DFT results

We ran HSE06@PBE on a 2D slab of WSSe (remark: doubtful) and found that its electron affinity is 2.9 eV.
We ran PBEsol on a 2D slab of W<sub>2</sub>S<sub>3</sub>Se (remark: doubtful) and found that its electron affinity is 3.5 eV.
We ran PBE on a sheet of Sn3S4Se2 (+1% biaxial strain in its plane) (remark: doubtful) and found that its electron affinity is 4.9 eV.
We ran HSE06@PBE on a 2D slab of GeBi<sub>2</sub>Te<sub>4</sub> (uniaxially strained in-plane by +1%, normal to a shortest lattice vector) (remark: doubtful) and found that its electron affinity is 4.2 eV.
When a sheet of GeSe is calculated with LDA, the electron affinity is 3.5 eV.
When a 2D slab of WMoS<sub>4</sub> is calculated with LDA, the electron affinity is 4.2 eV.
When a 2D slab of InSe (biaxial in-plane strain ε = -0.5%) is calculated with HSE06, the electron affinity is 4.2 eV.
We ran r2SCAN on a 2D slab of WS<sub>2</sub> and found that its electron affinity is 4.0 eV.